At the hybrid DFT (HSE06) level, a neutral S monovacancy in GdSF (gadolinium fluorosulfide) [P4/nmm] (24-atom cell) (remark: doubtful) shows a total spin magnetic moment of the cell of 56.75 μB and a maximum local spin moment of 6.900 μB.
At the DFT-PBEsol level, substitutional Bi on the Sb site (8-fold site) in rubidium antimonide RbSb [P21/c] (1 in 16) shows a ΔE_sub of 0.2 eV.
According to DFT (r2SCAN), a neutral Pd vacancy (next to 1 Co and 11 Pd) in CoPd8 [I4/mmm] (27-atom cell) has a mean outward relaxation of the nearest neighbours around the defect of -0.034 Å and a largest atomic shift in the host crystal of 0.064 Å.
At the HISS+SOC level, the (100) surface plane of silver copper aluminum selenide AgCuAl2Se4 [I-42m] (14.0 Å film) shows an E_vac − E_CBM of 4.8 eV.